With r2SCAN+rVV10, we obtain for RhBi₃Te (P2₁/m) a CIELAB lightness L* of 78, an a* (CIELAB colour) of 0.00, a CIELAB yellow-blue coordinate b* of 0.00 and a C* (CIELAB color) of 1.
With r²SCAN, we obtain for Pt₂AgAu (C2/m) a CIELAB lightness L* of 83, an a* (CIELAB colour) of 1, a CIELAB yellow-blue coordinate b* of 5 and a C* (CIELAB color) of 5.
Calculations on Y₄SnSb₂Se (P2/m) with r2SCAN+rVV10 yield a CIELAB lightness L* of 67, an a* (CIELAB colour) of 0.00, a CIELAB yellow-blue coordinate b* of 1 and a C* (CIELAB color) of 1.
With r²SCAN, we obtain for Ti6TaIn (R-3m) a CIELAB lightness L* of 75, an a* (CIELAB colour) of 2, a CIELAB yellow-blue coordinate b* of 1 and a C* (CIELAB color) of 3.
Calculations on La₂Co (C2/m) with r2SCAN+rVV10 yield a CIELAB lightness L* of 81, an a* (CIELAB colour) of -1, a CIELAB yellow-blue coordinate b* of 0.00 and a C* (CIELAB color) of 1.
Calculations on YMg₆Zn₂ (P4/mmm) with r²SCAN yield a CIELAB lightness L* of 90, an a* (CIELAB colour) of 1, a CIELAB yellow-blue coordinate b* of -4 and a C* (CIELAB color) of 4.
With r²SCAN, we obtain for Sc4PtAg3 (P4/mmm) a CIELAB lightness L* of 68, an a* (CIELAB colour) of 9, a CIELAB yellow-blue coordinate b* of 9 and a C* (CIELAB color) of 13.
With r2SCAN+rVV10, we obtain for MoSb (P4/nmm) a CIELAB lightness L* of 79, an a* (CIELAB colour) of 3, a CIELAB yellow-blue coordinate b* of 1 and a C* (CIELAB color) of 3.
With r²SCAN, we obtain for Y₃GeSe₂ (P3̄m1) a CIELAB lightness L* of 64, an a* (CIELAB colour) of 0.00, a CIELAB yellow-blue coordinate b* of 2 and a C* (CIELAB color) of 2.
With r²SCAN, we obtain for ZrPdZnIn (F-43m) a CIELAB lightness L* of 73, an a* (CIELAB colour) of 1, a CIELAB yellow-blue coordinate b* of 2 and a C* (CIELAB color) of 2.
Calculations on La2Au4ZnGa3 (P-4m2) with r²SCAN yield a CIELAB lightness L* of 81, an a* (CIELAB colour) of -4, a CIELAB yellow-blue coordinate b* of 10 and a C* (CIELAB color) of 11.
With r²SCAN, we obtain for Ca3Zn2Sn7 (P2/m) a CIELAB lightness L* of 83, an a* (CIELAB colour) of 3, a CIELAB yellow-blue coordinate b* of 2 and a C* (CIELAB color) of 4.